Calculated properties

Task: estimate the DFT (LDA) result for ordered Mg0.5Zn0.5Te (P-31m) (remark: doubtful: the cell and its end members may not have kept one structure).
Answer: mixing enthalpy with respect to P63/mmc MgTe and P63/mmc ZnTe 33.28 meV/atom